DFT results

gas-phase reaction CH3CH2SH + Si(OH)(OSiH3)3 → H2O + Si(OSiH3)3(SCH2CH3), second reactant: a molecular model of a lone silanol; surface modeled: silica
functional: transition-state theory with Eckart tunneling on r2SCAN-D4//ωB97X-D3(BJ)
remark: not checked against measurements
log10 rate constant (cm3 molecule-1 s-1, 100 °C, high-P limit): -35.4
log10 rate constant (cm3 molecule-1 s-1, 200 °C, high-P limit): -31.5
log10 rate constant (cm3 molecule-1 s-1, 300 °C, high-P limit): -28.9
log10 rate constant (cm3 molecule-1 s-1, 400 °C, high-P limit): -27.1

C_S in freestanding 1L WS2 (2H phase, biaxial strain ε = +2%)
functional: rev-vdW-DF2
remark: a lower bound, as the guest's own compounds aren't counted; not checked against measurements
charge-neutral formation energy, W-rich limit, C from graphite: 2.41 eV
charge-neutral formation energy, S-rich limit, C from graphite: 3.64 eV

ring fragment cyclo[C(CH(CH3)2)CH2CH2CH(CH3)CHCH] adsorbed on the Ru(0001) facet
functional: rev-vdW-DF2
net Bader charge of the adsorbate: -0.27 e
work-function difference between the surface with and without the adsorbate, one adsorbate per 1.59 nm²: -1.02 eV
highest harmonic vibrational frequency of the adsorbate: 3015 cm⁻¹

(Sc + Cl)-doped rutile TiO2 (8-f.u. cell, 2 Ti replaced with Sc, 2 O replaced with Cl), lowest arrangement found, stress-free, space group Imma
functional: DD-PBE0 on r2SCAN+rVV10 geometries
remark: not checked against measurements
theoretical band-gap energy: 3.53 eV

benzene adsorbed on bare Co(0001), adsorbed as the whole molecule, 1.19 per square nanometre
functional: r2SCAN+rVV10
surface deformation energy: 0.19 eV
E_def(adsorbate): 1.01 eV
E_int between the deformed adsorbate and surface: -2.99 eV
E_ads,nl (nonlocal dispersion part of the adsorption energy): -0.68 eV

amorphous InGaZnO4 (cooled at 270 K/ps), O atom (bonded to 3 In and 1 Zn at 2.03 to 2.30 Å), defect-free, quenched sample 3
functional: HSE06 on r2SCAN geometries
remark: such values missed their lab check; a learned potential made the glass
C_Q(¹⁷O): -1.73 MHz

amorphous InGaO_x (In/Ga = 3/1), O atom (neighbours Ga at 1.80 Å (which has 4 O), In at 2.12 Å (6 O), In at 2.16 Å (5 O); 5.28 Å from the defect) at an O vacancy holding one H (charge 0; as H on metal; the missing O was bonded to 2 In and 2 Ga; nearest metals Ga at 2.0 Å, In at 2.3 Å, Ga at 2.4 Å, In at 2.4 Å and Ga at 3.4 Å)
functional: LAK on r2SCAN geometries
remark: not checked against measurements; a learned potential made the glass; it may ionize in a larger cell; this form is never the stable one in HSE06
¹⁷O isotropic hyperfine coupling constant: -57.7 MHz
oxygen-17 principal hyperfine parameter A of smallest magnitude: -47.9 MHz
principal value of A(¹⁷O) with the second-largest magnitude: -48.0 MHz
¹⁷O hyperfine coupling A_zz (largest-magnitude principal value): -77.1 MHz

hydroxylated α-Al2O3(0001) with a bridging OH density of 15.3 nm⁻², band of the Al-O stretch of OH bonded to two Al and Hf (mixed with the motion of the slab's own bonds; bend of OH bonded to two Al; the lower in wavenumber of 2 such; one mode per cell) at the reacting site after the step O-H* + O-HfCl3* → (O)2HfCl2* + HCl (earlier: HfCl4 binds at O-H and loses Cl as HCl), cell area 1.4 nm²
functional: PBEsol
remark: not checked against measurements; the product may have lower forms; less sure, as it couples to atoms that were held
per-cell infrared absorption intensity for light polarized normal to the surface: 28 km/mol

Hf0.5Zr0.5O2 (polar orthorhombic Pca2₁) doped with Ga on 6.25% of the cation sublattice and charge-balanced by vacancies on 1.56% of O sites, (001) layer biaxially strained by -2%, one Hf15Zr15Ga2O63 quasirandom cell, no configurational averaging
functional: r2SCAN+rVV10
ECN of Ga: 5.3
mean interatomic distance from Ga to its bonded neighbors: 1.968 Å
ECN of Hf: 6.7
mean interatomic distance from Hf to its bonded neighbors: 2.115 Å
ECN of Zr: 6.6
mean interatomic distance from Zr to its bonded neighbors: 2.123 Å

Cl substituting for Si at the coincidence interface of tetragonal MoSi2(110) with Ta-terminated WC-type TaN(0001), one solute atom per 0.71 nm², matched at 4:9 surface cells, rotated by 0.1°, TaN strained by 2.8% and 2.5%
functional: PBEsol
remark: the same calculation in r2SCAN missed its lab check; an idealized interface, with no sites tried inside the TaN; the conductor would break within itself first
Rice-Wang strengthening energy per solute atom (positive = strengthening, negative = embrittling), solute remaining on the TaN surface: -4.54 eV

Zr adatom on Al-terminated L12 Al3Zr(110), most stable termination, unreconstructed
functional: r²SCAN
remark: this method missed its lab check on pure metals' adatoms; uses lower magnetic states in which it wasn't relaxed
barrier height for migration along the [001] direction: 1.24 eV
effective diffusion barrier along [001], formation energy plus migration barrier, stoichiometric crystal at 300 °C: 2.27 eV
migration barrier perpendicular to [001]: 1.42 eV
activation energy for diffusion perpendicular to [001] (formation + migration), stoichiometric crystal at 300 °C: 2.45 eV

4H-CSi, F_i–F_i pair, energetically preferred configuration in each charge state
functional: r²SCAN
remark: not checked against measurements
lowest eigenvalue of the elastic dipole tensor in charge state 0 (positive for lattice expansion): 13.7 eV
P_2 (q = 0), elastic dipole tensor eigenvalue with P_1 ≤ P_2 ≤ P_3 (positive for expansion): 18.0 eV
largest principal value of the elastic dipole tensor in charge state 0 (positive for lattice expansion): 41.9 eV

La in place of Zr paired with a vacancy of O at the 180° domain wall on (010) in polar orthorhombic (Pca21) ZrO2, with the tetragonal pattern reversed and the polar layers in register, which is locally Pbca, charge +1, defect at (0, 0, 0) and (-0.25, -0.25, -0.25) of the non-polar parent's cell, 3-fold O site, one defect per 54 Å² of wall
functional: LDA on r2SCAN+rVV10 geometries
remark: not checked against measurements; the defect changes its form as the wall passes; uncorrected for its images' field, which can attract the wall
absolute value of the defect energy difference between the two domains: 1.291 eV

diamond cubic Si (space group Fd-3m), Vac_Si, charge +1, spin 1/2, about D2d symmetry, nucleus: Si with 4 Si at 2.35 to 2.37 Å, 5.96 Å from the atom with the most spin, mean of 8 alike
functional: DD-PBE0 on HSE06 geometries
remark: the ground state is unsure; may not be the lowest state of this charge; not fully relaxed; not the lowest state that a search found; rough, as it's sensitive to the k-mesh; the isotropic part lacks core polarization
A_iso(²⁹Si): -3.26 MHz
b(²⁹Si) (A∥ = a + 2b): -1.03 MHz

gaseous SiMe2Cl, name: chlorodimethylsilicon
functional: ωB97X-D3(BJ)
q_Hirshfeld(Si): 0.29 e
Hirshfeld charge per methyl ligand: -0.07 e
q_Hirshfeld(Cl): -0.15 e
Hirshfeld ρ_s(Si): 0.72
Hirshfeld fragment spin population per methyl ligand: 0.1
Hirshfeld ρ_s(Cl): 0.09

Cu substituting for one Al atom in the top layer of Al/Ru-terminated RuAl(110)
functional: rev-vdW-DF2
height of Cu relative to the top atomic plane of the clean surface: 0.04 Å
off-site relaxation distance of copper: 0.04 Å
Cu–Ru nearest-neighbour distance: 2.58 Å
Cu–Al nearest-neighbour distance: 2.95 Å
Bader effective charge of Cu: -0.02 e
greatest distance moved by a host atom: 0.06 Å